elementary step SiCl2F* → SiCl2* + F* on the Si-terminated (210) surface of HfSi (cell with b < c < a)
functional: RPBE//rev-vdW-DF2
remark: not checked against measurements
reaction energy at infinite separation of the adsorbed species: 0.01 eV

the reaction Mo((CH3)3CN)2(N(CH3)2)2* → Mo((CH3)3CN)2(N(CH3)2)* + N(CH3)2* on Si-terminated Mo3Si(110)
functional: rev-vdW-DF2
remark: this method puts whole depositions too far uphill
reaction energy at infinite separation of the adsorbed species: -0.65 eV

Ta(CH3OH)(CH3O)3(NH)* decomposition to Ta(CH3O)3(NH)* and CH3OH* over the N-terminated (10-11) facet of epsilon-TaN
functional: rev-vdW-DF2
remark: this method puts whole depositions too far uphill
reaction energy at infinite separation of the adsorbed species: -0.96 eV

As2Se3 in non-crystalline form, reaction As-As + HCl → As-Cl + H-As of one molecule with one As-As bond, chosen typical bond 2.5 Å, attacked As 2×Se + 1×As, leaving As 2×Se + 1×As at 89°, 101° to the bond
functional: r2SCAN+rVV10
remark: this method missed its lab check on reaction energies; a learned potential made the glass
product-state energy with the free molecule plus empty glass as the zero of energy (negative = more stable): 0.36 eV

the reaction AlH(CH3)2* → Al(CH3)2* + H* on Al-terminated γ-TiAl(110) precovered with 7.3 I per nm², 1.37 nm² cell
functional: RPBE//rev-vdW-DF2
remark: this method puts whole depositions too far uphill; the surface itself rearranges; the layer rearranges into a lower form than its reference; an adsorbed state may be short-lived; the layer has a lower arrangement that the search missed; the search may have missed a lower arrangement of the layer; may include a further rebuilding of the surface
reaction energy at infinite separation of the adsorbed species: -0.90 eV

BPSG with an atomic ratio B:P:Si = 3:2:14 (modeled as Si28B6P4O75), reaction P=O + HCl → P(Cl)-OH of one molecule with one P=O bond, attack on P at one representative 1.45 Å double bond whose O is attached to 1 P, with P–O distances of 1.45, 1.56, 1.56 and 1.58 Å around the attacked atom
functional: r2SCAN on r2SCAN+rVV10 geometries
remark: the same calculation in r2SCAN+rVV10 missed its lab check on reaction energies; the glass is a bond-switching model; includes a lasting rearrangement of the glass
product-state energy with the free molecule plus empty glass as the zero of energy (negative = more stable): 0.92 eV

the reaction Ru(PF3)4* → Ru(PF3)3* + PF3* on Al/Ru-terminated RuAl(110)
functional: RPBE//rev-vdW-DF2
remark: this method puts whole depositions too far uphill
reaction energy at infinite separation of the adsorbed species: -1.20 eV

hydrogen-passivated Si0.5Ge0.5(100)-2×1 surface with a single H bonded to every dimer atom, etch step (*Si)GeH3 + *Ge-H → *Si + *Ge + GeH4(g) (GeH4 leaving, with a neighbour's H; once the site has reacted with 2 H2), Ge center with bond distances of 1.53, 1.53 and 1.54 Å to H and 2.40 Å to Si before reaction, 2.40 Å bond cleaved, 1.22 nm² simulation cell
functional: r2SCAN+rVV10
remark: not checked against measurements; may include the relief of strain in an etched pit; one random arrangement of the alloy
ΔE_rxn to the adsorbed (pre-desorption) products: 1.19 eV

reaction AlH(hfac)* → Al(hfac)* + H* on Al/Cu-terminated η2-CuAl(001) (axes b < c < a), hfac: hexafluoroacetylacetonate
functional: rev-vdW-DF2
remark: this method puts whole depositions too far uphill
reaction energy at infinite separation of the adsorbed species: 0.57 eV

CH3CH2OH* dissociating to CH3CH2O* + H* on Ru(0001) at 3.1 Me-amd/nm², 1.59 nm² cell, Me-amd: N,N'-dimethylacetamidinate
functional: RPBE//rev-vdW-DF2
remark: not checked against measurements
reaction energy at infinite separation of the adsorbed species: 0.14 eV

LaAlO3 in non-crystalline form, reaction La-O + HBr → La-Br + H-O of one molecule with one La-O bond, bond length 2.32 Å, site chosen for a low product, attacked atom La (6 O), leaving atom O (4 La, at 108°, 112° and 126° to the bond)
functional: r2SCAN+rVV10
remark: this method missed its lab check on reaction energies; a learned potential made the glass; other bonds change too; the search is unsure in glasses with a metal; the molecule falls apart with no barrier; the attacked bond doesn't fully break
product-state energy with the free molecule plus empty glass as the zero of energy (negative = more stable): -1.29 eV

the reaction Ni(CH2CHCH2)(Cp)* → Ni(cyclo[CCHCHCHCH])(CH2CHCH2)* + H* on Al/Ni-terminated NiAl(110) precovered with 12.8 Al per nm², 0.94 nm² cell
functional: optB88-vdW//rev-vdW-DF2
remark: this method puts whole depositions too far uphill; the surface itself rearranges; an adsorbate's ring lies on the surface, and has nearly left its metal; an adsorbed state may be short-lived
reaction energy at infinite separation of the adsorbed species: -0.01 eV